{"compound": "dried a-SiO2 with strained, exposed Si sites and 1.4 free OH/nm²", "system": "MoO2Cl2 adsorbed on a full inhibitor layer of butanethiol (bound by BuSH → C4H9S* + H*; 0.7 per nm²), 1.45 nm² cell", "method": "transition-state theory on r2SCAN+rVV10", "remark": "not checked against measurements; one patch of a glass that a learned potential made; the slab has a lower form; with estimated vibrations", "Arrhenius activation energy Ea,des for desorption of the intact molecule, T = 400 °C [eV]": 0.59, "log10 of the attempt frequency for molecular desorption in s⁻¹ at 400 °C": 16.4, "log10 of the rate coefficient for molecular desorption in s⁻¹ at 250 °C": 10.7, "log10 of the rate coefficient for molecular desorption in s⁻¹ at 400 °C": 12.0, "log10 of the rate coefficient for molecular desorption in s⁻¹ at 550 °C": 12.8}
{"compound": "a-Si3N4 with 4.3 NH2/nm² and 4.3 NH/nm²", "system": "(ethylcyclopentadienyl)(pyrrolyl)ruthenium adsorbed on a full inhibitor layer of acetic acid (bound by AcOH + NH2* → C2H3O2* + NH3; 4.3 per nm²), 1.16 nm² cell", "method": "transition-state theory on HSE06-D3(BJ)//r2SCAN+rVV10", "remark": "not checked against measurements; one patch of a glass that a learned potential made; the slab has a lower form; with estimated vibrations", "Arrhenius activation energy Ea,des for desorption of the intact molecule, T = 250 °C [eV]": 0.79, "log10 of the rate coefficient for molecular desorption in s⁻¹ at 150 °C": 8.5, "log10 of the rate coefficient for molecular desorption in s⁻¹ at 250 °C": 10.3, "log10 of the rate coefficient for molecular desorption in s⁻¹ at 350 °C": 11.5}
{"compound": "amorphous HfO2 with 6.7 OH per nm²", "system": "HfCl4 adsorbed on a full inhibitor layer of bis(dimethylamino)dimethylsilane (bound by SiMe2(NMe2)2 + H* → SiC4H12N* + C2H7N; 1.7 per nm²), less one molecule per cell,, 1.19 nm² cell", "method": "transition-state theory on rev-vdW-DF2//r2SCAN+rVV10", "remark": "not checked against measurements; one patch of a glass that a learned potential made; with estimated vibrations", "Arrhenius activation energy Ea,des for desorption of the intact molecule, T = 250 °C [eV]": 1.81, "log10 of the rate coefficient for molecular desorption in s⁻¹ at 150 °C": -3.3, "log10 of the rate coefficient for molecular desorption in s⁻¹ at 250 °C": 0.8, "log10 of the rate coefficient for molecular desorption in s⁻¹ at 350 °C": 3.6}
{"compound": "pristine Ru(0001)", "system": "bis(ethylcyclopentadienyl)ruthenium adsorbed on a full inhibitor layer of acetylacetone (enol) (bound by Hacac → C5H7O2* + ½ H2; 2.5 per nm²), 1.57 nm² cell", "method": "transition-state theory on rev-vdW-DF2//r2SCAN+rVV10", "remark": "not checked against measurements; with estimated vibrations", "Arrhenius activation energy Ea,des for desorption of the intact molecule, T = 250 °C [eV]": 0.73, "log10 of the rate coefficient for molecular desorption in s⁻¹ at 150 °C": 9.5, "log10 of the rate coefficient for molecular desorption in s⁻¹ at 250 °C": 11.2, "log10 of the rate coefficient for molecular desorption in s⁻¹ at 350 °C": 12.3}
{"compound": "amorphous Al2O3 surface with an OH density of 7.2 nm⁻²", "system": "H2 adsorbed on a full inhibitor layer of methanethiol (bound by MeSH + OH* → CH3S* + H2O; 4.5 per nm²), 1.11 nm² cell", "method": "transition-state theory on optB88-vdW//r2SCAN+rVV10", "remark": "r2SCAN+rVV10 missed its lab check on layers' densities and losses; one patch of a glass that a learned potential made; the slab has a lower form", "Arrhenius activation energy Ea,des for desorption of the intact molecule, T = 250 °C [eV]": 0.04, "log10 of the rate coefficient for molecular desorption in s⁻¹ at 150 °C": 12.4, "log10 of the rate coefficient for molecular desorption in s⁻¹ at 250 °C": 12.5, "log10 of the rate coefficient for molecular desorption in s⁻¹ at 350 °C": 12.5, "log10 of the rate coefficient for molecular desorption in s⁻¹ at 450 °C": 12.6}
{"compound": "bare W(110)", "system": "MoCl5 adsorbed on a full inhibitor layer of butylamine (bound by BuNH2 → C4H10N* + ½ H2; 6.1 per nm²), less one molecule per cell,, 1.48 nm² cell", "method": "transition-state theory on rev-vdW-DF2//r2SCAN+rVV10", "remark": "not checked against measurements; it binds more strongly between the inhibitors; the adsorbed precursor is ionized, so this holds only at about one per cell; with estimated vibrations", "Arrhenius activation energy Ea,des for desorption of the intact molecule, T = 400 °C [eV]": 1.33, "log10 of the rate coefficient for molecular desorption in s⁻¹ at 250 °C": 4.0, "log10 of the rate coefficient for molecular desorption in s⁻¹ at 400 °C": 6.9, "log10 of the rate coefficient for molecular desorption in s⁻¹ at 550 °C": 8.7}
{"compound": "pristine Mo(110)", "system": "triethylaluminium adsorbed on a full inhibitor layer of aniline (bound by aniline → C6H6N* + ½ H2; 2.6 per nm²), less one molecule per cell,, 1.54 nm² cell", "method": "transition-state theory on optB88-vdW//r2SCAN+rVV10", "remark": "not checked against measurements; with estimated vibrations", "Arrhenius activation energy Ea,des for desorption of the intact molecule, T = 250 °C [eV]": 1.94, "log10 of the rate coefficient for molecular desorption in s⁻¹ at 150 °C": -3.2, "log10 of the rate coefficient for molecular desorption in s⁻¹ at 250 °C": 1.2, "log10 of the rate coefficient for molecular desorption in s⁻¹ at 350 °C": 4.2}
{"compound": "hydroxylated monoclinic ZrO2 (-111) surface with a bridging OH density of 4.5 nm⁻²", "system": "bis(ethylcyclopentadienyl)ruthenium adsorbed on a full inhibitor layer of acetic acid (bound by AcOH + OH* → C2H3O2* + H2O; 4.5 per nm²), less one molecule per cell,, 1.33 nm² cell", "method": "transition-state theory on r2SCAN+rVV10", "remark": "not checked against measurements; with estimated vibrations", "Arrhenius activation energy Ea,des for desorption of the intact molecule, T = 250 °C [eV]": 1.02, "log10 of the attempt frequency for molecular desorption in s⁻¹ at 250 °C": 18.2, "log10 of the rate coefficient for molecular desorption in s⁻¹ at 150 °C": 6.0, "log10 of the rate coefficient for molecular desorption in s⁻¹ at 250 °C": 8.4, "log10 of the rate coefficient for molecular desorption in s⁻¹ at 350 °C": 10.0}